Computed values

Crystal & Symmetry & Functional & Average partial charge on germanium by Bader partitioning [e] & Average partial charge on iridium by Bader partitioning [e] & Average partial charge on tellurium by Bader partitioning [e] & Average partial charge on selenium by Bader partitioning [e] \\
\hline
monoclinic Ge2IrTe2Se2 & C2/m & r2SCAN+rVV10 & 0.64 & -0.53 & 0.14 & -0.52 \\